{"formula": "orthorhombic BaCu₂In₅", "sg": "Immm, no. 71", "xc": "r²SCAN", "bulk modulus K [GPa]": 55}
{"formula": "cubic Nb₂Fe₂₁B₆", "sg": "Fm3̄m, no. 225", "xc": "r2SCAN + spin-orbit coupling", "magnetization due to electron spin [T]": 1.77}
{"formula": "orthorhombic CsRbPd₂O₄", "sg": "Amm2, no. 38", "xc": "r²SCAN", "O 2p electron count per atom (filled states)": 4.9, "mean energy of the filled oxygen 2p states measured from the Fermi level [eV]": -3.03}
{"formula": "Rh2PdSn", "sg": "Fm-3m", "xc": "r²SCAN", "average rhodium spin moment with its induced spin polarisation included [μB]": 0.37}
{"formula": "BiMg2O2(PO4)", "sg": "Pnma", "xc": "r2SCAN + spin-orbit coupling", "valence-band spin splitting [meV]": 0.00, "valence-band spin-splitting coefficient α [eV Å]": 0.00, "conduction-band spin splitting [meV]": 0.00, "spin-splitting coefficient αCB [eV Å]": 0.00}
{"formula": "Ag5Zn6Ga", "sg": "Immm", "xc": "r²SCAN", "V/N [Å3/atom]": 16}
{"formula": "triclinic MnPO₃F·2H₂O", "sg": "P1̄, no. 2", "xc": "r2SCAN+U+rVV10", "C11 [GPa]": 74.8, "C12 [GPa]": 42.1, "C13 [GPa]": 26.5, "C22 [GPa]": 119, "C23 [GPa]": 36.4, "C33 [GPa]": 53.6}
{"formula": "triclinic SrZnCo(PO₄)₂", "sg": "P1̄, no. 2", "xc": "r2SCAN+U", "magnitude of the Zn quadrupole coupling constant [MHz]": 17.6, "highest ν_NQR(Zn) [MHz]": 5.14, "EFG tensor eigenvalue Vzz for Co [×10²¹ V/m²]": 8.17, "EFG asymmetry parameter η at the Co site": 0.95, "magnitude of the Co quadrupole coupling constant [MHz]": 83.0, "highest ν_NQR(Co) [MHz]": 16.1}
{"formula": "α-zinc pyrovanadate", "sg": "C2/c, no. 15", "xc": "r²SCAN", "energy offset between the first and second valence bands [eV]": 0.22}
{"formula": "NaAg2IrCl6", "sg": "R-3", "xc": "r²SCAN", "energy offset between the first and second valence bands [eV]": 0.03}
{"formula": "tetragonal C₈H₂₄N₄P₄", "sg": "I4₁/a, no. 88", "xc": "r2SCAN+rVV10 shifted to the HSE06 gap", "RI at 589 nm (polarization ⊥ c)": 1.65, "index of refraction for c-polarized light (589 nm)": 1.62}
{"formula": "tetragonal Fe₃Ni₁₂Ge", "sg": "P4/mmm, no. 123", "xc": "r²SCAN", "EFG tensor eigenvalue Vzz for Ge [×10²¹ V/m²]": 0.62, "EFG asymmetry parameter η at the Ge site": 0.00, "magnitude of the Ge quadrupole coupling constant [MHz]": 2.92, "highest ν_NQR(Ge) [MHz]": 0.487}
{"formula": "monoclinic AgSb₄", "sg": "P2₁/c, no. 14", "xc": "r2SCAN+rVV10", "plasma frequency [eV]": 3.04, "root-mean-square Fermi velocity [×10⁵ m/s]": 5.61, "product of resistivity and mean free path [×10⁻¹⁶ Ω m²]": 31.9, "lowest plasma frequency ωp [eV]": 2.78, "maximum Drude plasma frequency [eV]": 3.38, "ρλ product along the best axis [×10⁻¹⁶ Ω m²]": 25.1}
{"formula": "rhombohedral Ca₄MgSe₅", "sg": "R3̄m, no. 166", "xc": "HSE", "computed Eg^dir [eV]": 3.85, "computed Eg (with SOC) [eV]": 2.87, "computed spin-orbit-corrected direct band-gap energy [eV]": 3.72}
{"formula": "AcAlRuO6", "sg": "P-31c", "xc": "r²SCAN", "magnetic moment per atom [Bohr magnetons per atom]": 0.0}
{"formula": "tetragonal Sr₅Zn₂Al", "sg": "I4/mcm, no. 140", "xc": "r²SCAN", "heat of formation [eV/atom]": -0.2}